With r2SCAN+U, we obtain for FeSrSi2O6 (P21/c, monoclinic) a total magnetic moment per atom of 0.0 μB/atom. With r²SCAN, we obtain for PdY3H5 (Pmmm, orthorhombic) a density of 5.43 g/cc, an energy above the convex hull of competing phases of 55 meV/atom, a cohesive energy of 3.89 eV per atom and a DOS at E_F of 0.31 per eV per atom.